First-principles data

a-Al2O3 on a-InGa3Zn2O8, Ga atom (bonded to 1 H at 1.65 Å and 3 O at 1.79 to 1.89 Å; bonded to the added H; 0.6 Å into the amorphous InGa3Zn2O8 from the interface) at an O vacancy with added 2 H (charge +2; 0.9 Å into the amorphous InGa3Zn2O8 from the interface) in a stack / HSE (remark: one small model of the interface; includes a wider rearrangement of the stack) / intrinsic-atomic-orbital (IAO) charge of Ga (ground state): 0.96 e
SiO2 on polar Al0.25Ga0.75N surfaces, Ga atom (bonded to 1 H at 1.53 Å and 3 N at 1.97 to 1.99 Å; 0.7 Å into the Al0.25Ga0.75N from the interface at the metal face (0001) of Al0.25Ga0.75N) in a stack / HSE (remark: one small model of the interface) / intrinsic-atomic-orbital (IAO) charge of Ga (ground state): 0.67 e
Si3N4 on the polar faces of GaN, Ga atom (bonded to 4 N at 1.94 to 1.95 Å; 5.9 Å into the GaN from the interface at the Ga face (0001) of GaN) in a stack / HSE (remark: one small model of the interface) / intrinsic-atomic-orbital (IAO) charge of Ga (ground state): 0.85 e
a-HfO2 on a-InGa3Zn2O8, Ga atom (bonded to 5 O at 1.82 to 2.03 Å; 4.1 Å from the defect's centre; 2.2 Å into the amorphous InGa3Zn2O8 from the interface) at C on O's site with added H (charge +4; spin moment 1 μB; 1.0 Å into the amorphous InGa3Zn2O8 from the interface) in a stack / HSE (remark: one small model of the interface; includes a wider rearrangement of the stack; atoms move off their sites; a lower structure may be missing) / intrinsic-atomic-orbital (IAO) charge of Ga (ground state): 1.02 e
Al2O3 on the As-terminated In0.5Ga0.5As(001) surface, Ga atom (bonded to 4 As at 2.49 to 2.83 Å; 2.5 Å from the defect's centre; 2.5 Å into the In0.5Ga0.5As from the interface) at an As dangling bond (backed by one As, one Ga and one In) (charge -1; 1.0 Å into the In0.5Ga0.5As from the interface) in a stack / HSE (remark: one small model of the interface; the alloy is an ordered stand-in) / intrinsic-atomic-orbital (IAO) charge of Ga (ground state): 0.12 e